First-principles data

NaLiCoSnO4 (No. 10) was studied in MACE-MPA-0 (machine-learned potential) (remark: doubtful: the cell and its end members may not have kept one structure), where its energy of mixing ΔE_mix (reference states: Na2CoSnO4 and Li2CoSnO4, both in space group P2/m) equals 33.24 meV atom⁻¹.